First-principles data

* A15 niobium-germanium (space group Pm-3n), isolated Hf solute atom: r2SCAN heat of solution of Hf on Ge's site -0.57 eV, heat of solution of Hf on Ge's site at saturation -0.02 eV, change of volume by one atom of Hf on Ge's site 6.6 Å³